{"formula": "O vacancy with 2 N in place of 2 O beside it near the interface of amorphous Al2O3 on amorphous InGaZnO4", "case": "1.2 Å from interface 1 on the amorphous Al2O3 side", "xc": "DFT-HSE06", "remark": "one site in one model; this method missed its lab check", "isotropic 14N hyperfine parameter at the most spin-polarized atom in charge state +1 [MHz]": 27.6}
{"formula": "N-decorated O vacancy near the interface of amorphous SiO2 on amorphous InGaZnO4", "case": "0.8 Å from interface 1 on the amorphous InGaZnO4 side", "xc": "DFT-HSE06", "remark": "one site in one model; this method missed its lab check", "isotropic 14N hyperfine parameter at the most spin-polarized atom in charge state +2 [MHz]": 42.1}
{"formula": "O vacancy with added NH near the a-HfO2/a-InGaZn4O7 interface", "case": "0.6 Å from interface 1 on the amorphous InGaZn4O7 side", "xc": "DFT-HSE06", "remark": "one site in one model; this method missed its lab check", "isotropic 14N hyperfine parameter at the most spin-polarized atom in charge state +1 [MHz]": 31.3}
{"formula": "O vacancy with added NH near the a-HfO2/a-In2O3 interface", "case": "0.0 Å from interface 1 on the amorphous HfO2 side", "xc": "DFT-HSE06", "remark": "one site in one model; this method missed its lab check", "isotropic 14N hyperfine parameter at the most spin-polarized atom in charge state +1 [MHz]": 23.5}
{"formula": "O vacancy with 2 N in place of 2 O beside it near the interface of amorphous HfO2 on amorphous In3GaZn2O8", "case": "0.5 Å from interface 1 on the amorphous In3GaZn2O8 side", "xc": "DFT-HSE06", "remark": "one site in one model; the defect moves or rebonds away from this site; this method missed its lab check", "isotropic 14N hyperfine parameter at the most spin-polarized atom in charge state +3 [MHz]": 26.7}
{"formula": "N-decorated O vacancy near the interface of amorphous Al2O3 on amorphous In3GaZn2O8", "case": "6.7 Å from interface 2 on the amorphous In3GaZn2O8 side", "xc": "DFT-HSE06", "remark": "one site in one model; this method missed its lab check", "isotropic 14N hyperfine parameter at the most spin-polarized atom in charge state +2 [MHz]": 35.6}
{"formula": "N-decorated O vacancy near the interface of amorphous Al2O3 on amorphous InGa3Zn2O8", "case": "0.4 Å from interface 2 on the amorphous Al2O3 side", "xc": "DFT-HSE06", "remark": "one site in one model; this method missed its lab check", "isotropic 14N hyperfine parameter at the most spin-polarized atom in charge state +2 [MHz]": 22.2}
{"formula": "V_O–N complex near the a-Al2O3/bixbyite In2O3(001) interface", "case": "0.1 Å from interface 1 on the amorphous Al2O3 side", "xc": "DFT-HSE06", "remark": "one site in one model; this method missed its lab check", "isotropic 14N hyperfine parameter at the most spin-polarized atom in charge state 0 [MHz]": 18.7}
{"formula": "O interstitial near the SiO2/Si3N4 interface", "case": "within amorphous SiO2, 1.9 Å off interface 1, attached to 2 Si in charge state q = +2, to 2 Si in charge state q = -2", "xc": "DFT-HSE06", "remark": "one site in one model; the defect moves or rebonds away from this site; this method missed its lab check", "isotropic 14N hyperfine parameter at the most spin-polarized atom in charge state +1 [MHz]": 22.5}
{"formula": "N-decorated O vacancy near the interface of amorphous Al2O3 on amorphous InGaZn4O7", "case": "6.4 Å from interface 1 on the amorphous InGaZn4O7 side", "xc": "DFT-HSE06", "remark": "one site in one model; this method missed its lab check", "isotropic 14N hyperfine parameter at the most spin-polarized atom in charge state +2 [MHz]": 38.5}
{"formula": "a C dangling bond (backed by three C, a C on a Si site of the top layer) with N in place of the C near the interface of SiO2 on the polar faces of 4H-SiC (model 4)", "case": "1.1 Å into the 4H-SiC from interface 1, the Si face, (0001), of 4H-SiC against SiO2", "xc": "DFT-HSE06", "remark": "one site in one model; this method missed its lab check", "isotropic 14N hyperfine parameter at the most spin-polarized atom in charge state -1 [MHz]": 56.2}
{"formula": "Ga vacancy near the interface of Al2O3 on GaN(0001)", "case": "GaN (000-1) N-face against Al2O3, interface 2, 1.6 Å into GaN, site bonded to 4 N", "xc": "DFT-HSE06", "remark": "one site in one model; this method missed its lab check", "isotropic 14N hyperfine parameter at the most spin-polarized atom in charge state -1 [MHz]": 16.5}
{"formula": "gallium vacancy in the vicinity of the interface between a pseudomorphic Al0.5Ga0.5N layer and GaN(0001)", "case": "6.0 Å inside Al0.5Ga0.5N, measured from interface 2 with the N-polar (000-1) face of GaN, bonded to 4 N", "xc": "DFT-HSE06", "remark": "one site in one model; this method missed its lab check", "isotropic 14N hyperfine parameter at the most spin-polarized atom in charge state -1 [MHz]": 15.6}